DFT results

Formula  Space group  Theory  Volume [Å³/atom]
trigonal CaAg₂Se₂  P-3m1, no. 164  r²SCAN  23.1